Simulation summary

LAK on r2SCAN geometries run on amorphous Ga2O3, O atom (bonded to 3 Ga; 3.45 Å from the defect) at an O vacancy holding two H (charge +2; as one H on metal and a hydroxyl; the missing O was bonded to 3 Ga; nearest metals Ga at 1.9 Å, Ga at 2.3 Å, Ga at 2.5 Å, Ga at 2.7 Å and Ga at 2.9 Å) (remark: such values missed their lab check; a learned potential made the glass) finished: C_Q (e²qQ/h) of ¹⁷O = 5.02 MHz
DFT-HSE06 run on a Ge vacancy near the interface of SiO2 on Ge(001), 7.7 Å into the Ge from interface 1, at a site bonded to 4 Ge (remark: one site in one model; this method missed its lab check) finished: isotropic part of the 73Ge hyperfine tensor at the atom with the largest spin, charge state -1 = -130.7 MHz
r2SCAN on HSE06 geometries run on monoclinic ZrO2, Cl-F pair (Cl(O)–F(O)), charge +1, spin 1/2, on the O site with 3 Zr at a mean 2.09 Å and the O site with 3 Zr at a mean 2.09 Å, about C1 symmetry, nucleus: F with 3 Zr at 2.17 to 2.30 Å, part of the defect, 2.3 Å from the atom with the most spin (remark: in a test radical the isotropic part was over 25% off the all-electron value) finished: isotropic ¹⁹F hyperfine coupling constant = 22.8 MHz, ¹⁹F dipolar hyperfine coupling T (A∥ = A_iso + 2T) = 14.4 MHz
DFT-HSE06 run on an O vacancy in amorphous In-Al oxide (In:Al = 2:1) (remark: a learned potential made the glass; not checked against measurements) finished: SD over sites of the lowest one-hop vacancy diffusion barrier, charge state +2 = 0.30 eV
transition-state theory on r2SCAN+rVV10 run on TiN(100) clean surface, reaction SiH2Cl2 → SiH2Cl* + Cl* (dissociative adsorption), lateral cell area of 1.16 nm² (remark: this method missed its lab check on barriers; its electronic state is in doubt) finished: log10 k (s⁻¹) for barrier crossing from the adsorbed state, 100 °C = 8.5, log10 k (s⁻¹) for barrier crossing from the adsorbed state, 200 °C = 9.6, log10 k (s⁻¹) for barrier crossing from the adsorbed state, 300 °C = 10.3, log10 k (s⁻¹) for barrier crossing from the adsorbed state, 400 °C = 10.8
rev-vdW-DF2 run on Nb6 cluster adsorbed on clean GaN(10-10), lowest total energy among the structures sampled, no cluster-surface reaction (remark: the same calculation in r2SCAN+rVV10 missed its lab check; a larger cell may hold a lower, longer shape; rests on an intact structure that is metastable against reacting with the surface; the flat form isn't level) finished: energy per metal atom referenced to the bulk phase of the metal = 1.39 eV, energy to split into supported clusters of 4 and 2 atoms = 1.44 eV, energy to split into supported clusters of 3 and 3 atoms = 1.49 eV
DFT-HSE06 run on an As vacancy near the interface of Al2O3 on As-terminated In0.5Ga0.5As(001), 9.7 Å into the In0.5Ga0.5As from interface 1, the upper As-terminated (001) face of In0.5Ga0.5As against Al2O3, at a site bonded to 2 Ga + 2 In (remark: one site in one model) finished: net spin moment, q = -1 = 0.00 μB, smallest Ga-In spacing across the vacancy for defect charge -1 = 2.85 Å
DFT-HSE06 run on tetragonal SrTiO3, Al-vacancy pair (Al(Ti)–V(O)), charge +2, spin 1/2, on the O site with 4 Sr and 2 Ti at a mean 2.49 Å, about C1 symmetry, nucleus: O with 2 Ti at 1.93 to 2.00 Å and 3 Sr at 2.60 to 2.81 Å, 2.89 Å from the atom with the most spin, mean of 2 alike (remark: some of the distortion may be the host's own) finished: isotropic ¹⁷O hyperfine constant A_iso = -4.72 MHz, axial component of the ¹⁷O hyperfine tensor, (A∥ − A_iso)/2 = -3.92 MHz, CQ(¹⁷O) = -1.36 MHz, EFG asymmetry (Vxx − Vyy)/Vzz = 0.62, atomic spin population (Voronoi partitioning) = 0.022 electrons, s-orbital spin population in the atom's PAW sphere = 0.001 electrons
PBEsol ΔSCF on HSE06 geometries run on amorphous Hf0.5Zr0.5O2 on amorphous SiO2, Zr atom (bonded to 5 O at 2.01 to 2.33 Å and 1 Hf at 3.63 Å; 1.9 Å from the defect's centre; 3.7 Å into the amorphous Hf0.5Zr0.5O2 from the interface) at an O vacancy (charge 0; 2.7 Å into the amorphous Hf0.5Zr0.5O2 from the interface) in a stack (remark: atoms' shifts narrowly missed their lab check; one small model of the interface) finished: Zr 3d core-level shift (CLS) referenced to the same atom in the defect-free cell = -0.96 eV, Zr 3d core-level shift in the initial-state approximation, with respect to the same atom in the absence of the defect = -0.31 eV, Zr 3d ΔBE, final-state part (with defect minus without, same atom) = -0.65 eV
DFT-r2SCAN run on amorphous oxide with a metal composition of In:Ga:Zn = 1:2:1, In atom (bonded to 5 O; 3.24 Å from the defect) at interstitial H (charge -1; as H on metal; nearest metals In at 1.7 Å, Ga at 2.5 Å, Ga at 3.1 Å, Ga at 3.1 Å and In at 3.2 Å) (remark: such values missed their lab check, which had only other elements; a learned potential made the glass; usually not the lowest form at this charge) finished: QCC C_Q for In-115 = -155 MHz, electric-field-gradient (EFG) asymmetry η = 0.60
r2SCAN+rVV10 run on perovskite SrZrO3 supercell of 8 formula units with 2 Sr replaced by La and another 1 Sr removed, lowest in energy of the configurations tested, no applied stress, space group Pm, referred to pseudocubic axes a ≤ b ≤ c (remark: not checked against measurements; the cell is polar, so this may be a frozen ferroelectric's response; includes local shifts around the defects) finished: polarization estimated from nominal ionic charges = 3.8 μC/cm2
PBEsol ΔSCF on r2SCAN+rVV10 geometries run on α-cristobalite SiO2(101) with 4.9 Q³ silanols/nm², F atom (in HF, which has no bond to the surface; bonded to H; accepting 2 H bonds from O, donating an H bond to O) of reacted atomic F (turned into HF (with H from the slab, with no bond to the surface)), adsorbate coverage of 0.61 per nm² (remark: its lab check passed, but had no case like this; other products may be lower; less sure, as electrons probably drifted into a level that the hole pulls down) finished: binding energy Eb of the fluorine 1s level with respect to the vacuum level of the surface without adsorbates (calibrated to one measured line) = 692.02 eV
DFT-HSE06 run on zinc-blende SiGe in F-43m, Nb on Si's site, an ordered alloy, in its lowest form at each charge (remark: not checked against measurements) finished: donor level (1+/0) above Ev = 0.10 eV, rate of change with pressure of ET − EV for the (+1/0) level = 59 meV/GPa, rate of change with pressure of EC − ET for the (+1/0) level = -77 meV/GPa
optB86b-vdW on r2SCAN geometries run on HfN in Fm-3m, vacancy-mediated vanadium diffusion, substituting for Hf, as a complex with a vacant Hf site (remark: the same calculation in r2SCAN missed its lab check) finished: extrinsic diffusion activation energy (fixed vacancy concentration) = 3.65 eV
optB88-vdW//rev-vdW-DF2 run on surface reaction Mo(CH3)Cl3* + H* ⟶ MoCl3* + CH4* on the Mo(111) slab (remark: the same calculation in rev-vdW-DF2 missed its lab check; only an estimate, as no saddle converged; further bonds break past the saddle) finished: barrier height from the separately adsorbed reactants = 0.71 eV
HSE06 on r2SCAN geometries run on amorphous oxide with a metal composition of In:Ga:Zn = 5:1:3, O atom (bonded to 1 Ga and 3 Zn; 2.84 Å from the defect) at an O vacancy (charge +2; the missing O was bonded to 2 In and 2 Zn; nearest metals In at 2.1 Å, Zn at 2.4 Å, In at 2.5 Å, Zn at 2.7 Å and Zn at 2.9 Å) (remark: such values missed their lab check; a learned potential made the glass; includes a lasting rearrangement of the glass) finished: C_Q (e²qQ/h) of ¹⁷O = -1.35 MHz
PBE0-D3(BJ)//ωB97X-D3(BJ) run on reactant complex of the gas-phase protolysis TaH2Cp2I + HI → TaHCp2I2 + H2, spin-zero state (remark: not checked against measurements) finished: enthalpy at 298 K with respect to the infinitely separated reactants = -35.5 kJ/mol
HSE06 ΔSCF on r2SCAN+rVV10 geometries run on Si(100)-(2×1):H,OH with one of each on every dimer and all OH along the same edge of the row, C atom (in a molecule with no bond to the surface; bonded to 3 H and C) of intact adsorbed EtCOOH, adsorbate coverage of 0.85 per nm² (remark: the surface is metastable, as it has a lower form; at best metastable, as a reacted form is lower) finished: binding energy Eb of the carbon 1s level with respect to the vacuum level of the surface without adsorbates (calibrated to one measured line) = 289.96 eV
TASK on r2SCAN geometries run on I-doped wurtzite CdS (P6₃mc) with I on 2.78% of the S sites (5.5×10²⁰ cm⁻³), without spin-orbit coupling, r2SCAN+rVV10 cell size and shape kept as before doping, periodically spaced neutral dopants (remark: the same calculation in HSE06 missed its lab check) finished: absorption-edge blueshift of the pristine host in the rigid-band approximation (RBA) at equivalent electron doping = 0.967 eV, optical effective mass of the undoped host in the rigid-band approximation at the same electron concentration = 0.396 m₀, ħω_p (unscreened, undoped host in the RBA, equal electron density) = 1.39 eV
HISS run on N-on-O substitutional defect near the amorphous HfO2/amorphous InGaZn4O7 heterointerface, 0.7 Å into the amorphous HfO2 from interface 2, at a site bonded to 3 Hf, Fermi level at the VBM of amorphous InGaZn4O7, against N2 molecules and O2 molecules (remark: one site in one model; includes a wider rearrangement of the stack; not converged with the cell's size; its depth differs with its charge; not checked against measurements) finished: formation energy, charge state +5 = -8.06 eV, formation energy, charge state +3 = -2.52 eV
LAK on r2SCAN geometries run on In-Ga-O in the amorphous phase (In:Ga at. ratio 1:5), O atom (bonded to 1 In and 2 Ga; 2.97 Å from the defect) at an O vacancy (charge 0; the missing O was bonded to 1 In and 2 Ga; nearest metals Ga at 1.4 Å, In at 2.0 Å, Ga at 2.7 Å, Ga at 2.9 Å and Ga at 3.3 Å) (remark: such values missed their lab check; a learned potential made the glass; the sign means little, as η is near 1) finished: C_Q (e²qQ/h) of ¹⁷O = -3.89 MHz
DFT-HSE06 run on theta-Al2O3, Mg replacing Al, charge +1, spin 1, on the Al site with 6 O at a mean 1.93 Å, about Cs symmetry, nucleus: O with 3 Al at 1.76 to 1.90 Å, 2.95 Å from the atom with the most spin, mean of 2 alike finished: oxygen-17 hyperfine interaction tensor eigenvalue closest to zero = 0.21 MHz, intermediate-magnitude principal value of the ¹⁷O hyperfine tensor = 0.31 MHz, ¹⁷O principal hyperfine coupling constant (largest in magnitude) = -9.63 MHz, core contribution to the ¹⁷O Fermi contact term = 2.64 MHz
DFT-r2SCAN run on vacancy-compensated Er-doped Pca2₁ Hf0.5Zr0.5O2, Er on 6.25% of cation sites and vacancies on 1.56% of O sites, (001) film under 0% biaxial strain, one quasirandom Hf15Zr15Er2O63 supercell, lowest of the unconstrained polarization-reversal paths found, 32 f.u. reversed (remark: not checked against measurements; the path passes a structure below both polar states) finished: polarization reversal barrier = 33.2 meV per formula unit
DFT-r2SCAN run on amorphous oxide with a metal composition of In:Ga:Zn = 1:1:2, O atom (neighbours Ga at 1.86 Å (which has 4 O), Zn at 1.94 Å (4 O), Zn at 2.01 Å (4 O), In at 2.32 Å (6 O)), defect-free quenched configuration #7 (remark: not checked against measurements; a learned potential made the glass) finished: initial-state ΔBE(O 1s) vs. the O mean in the defect-free film = 0.30 eV
ωB97X-D3(BJ) run on gaseous NbCl4(OtBu)⁻, doublet, anion of: (tert-butoxo)tetrachloroniobium finished: largest ∠Cl–Nb–O = 119 degrees
HSE06 ΔSCF run on GaN capped with Si3N4 on its polar surfaces, N atom (bonded to 3 Si at 1.79 to 1.82 Å; 2.4 Å from the defect's centre; 5.0 Å into the amorphous Si3N4 from the interface at the Ga face (0001) of GaN) at an N vacancy (charge -1; 3.7 Å into the amorphous Si3N4 from the interface at the Ga face (0001) of GaN) in a stack (remark: atoms' shifts narrowly missed their lab check; one small model of the interface; includes a wider rearrangement of the stack; atoms move off their sites; a lower structure may be missing) finished: N 1s core-level shift (CLS) referenced to the same atom in the defect-free cell = -0.33 eV
HISS run on O-vacancy defect near the interface between Al2SiO5 and GaN(0001), 1.1 Å into the amorphous Al2SiO5 from interface 2, the N face, (000-1), of GaN against Al2SiO5, total charge 0, reaction: among the atoms of the O vacancy + H2, a step that breaks Al-Si and H-H and forms Al-H, Al-H, Al-H, O-Si and Si-H (remark: one path at one site in one model; not checked against measurements) finished: EIS − E(site⁰) − E(H2, gas) = 0.16 eV, ΔEFS vs. neutral site + H2(g) = -0.09 eV
harmonic transition-state theory on optB88-vdW//rev-vdW-DF2 run on reaction SiHCl3* → SiCl3* + H* on Ni-terminated δ-Ni2Si(100) (axes b < a < c) precovered with 2.9 PF3 per nm², lateral cell area: 1.05 nm² (remark: the same calculation in rev-vdW-DF2 missed its lab check on clean surfaces' barriers; the layer rearranges into a higher form than its reference, and a lower one may exist; an adsorbed state may be short-lived; it may split as it lands) finished: lg(k_fwd/s⁻¹) at 200 °C = 12.9, lg(k_fwd/s⁻¹) at 300 °C = 12.9, lg(k_fwd/s⁻¹) at 400 °C = 13.0
DFT-PBEsol run on in-plane Si diffusion at the Rh(111)/TiN(111) coincidence interface (N-terminated TiN), 16:13 surface unit cells, twist angle 13.9°, in-plane strain in TiN of -0.4% and -0.4% (remark: the same calculation in r2SCAN missed its lab check; an idealized interface) finished: Ea along [-101], with any defect formation energy included = 2.29 eV, Ea along [1-21], with any defect formation energy included = 2.29 eV, activation energy difference relative to bulk diffusion, along the easiest direction = -0.95 eV, minimum Qgb plus segregation energy, relative to lattice diffusion = -1.14 eV
PW6B95-D3(BJ)//ωB97X-D3(BJ) run on gas-phase abstraction pathway from W(CH3)6 + CH3 to W(CH2)(CH3)5 + CH4 (remark: the same calculation in ωB97M-V missed its lab check on activation energies) finished: enthalpy barrier at 298 K with respect to the free reactants on the doublet potential energy surface = 20.1 kJ/mol
rev-vdW-DF2//r2SCAN+rVV10 run on anatase TiO2(001) without adsorbates, etch step *TiBr3 + HBr(g) → *TiBr3-Br + H (on 1 O), where Br is shared with Ti (HBr splitting its H-Br bond; once the site has reacted with 3 HBr), A = 1.28 nm² per surface cell (remark: not checked against measurements; a higher saddle may lie on the way; the saddle covers only a later part of the step; the surface is metastable, as it has a lower form) finished: activation barrier from an intermediate = 1.08 eV, saddle-point energy relative to the separated reactants = 0.17 eV
transition-state theory on r2SCAN+rVV10 run on a-Si:H (10% H, H12Si108 cell), reaction Si-H + H2S → Si-SH + H2 of one molecule with one Si-H bond, one 1.49 Å Si–H bond picked for a low transition state, attacked Si bonded to 1 H and 3 Si, leaving H bonded to 1 Si (remark: not checked against measurements; a learned potential made the glass; other bonds change too; some cells of the glass have a lower form; no tunnelling or back reaction) finished: log10 of the number of reactions per bond per second at 400 °C when equilibrated with the gas at 1 bar = -3.2, log10 of the number of reactions per bond per second at 900 °C when equilibrated with the gas at 1 bar = 1.2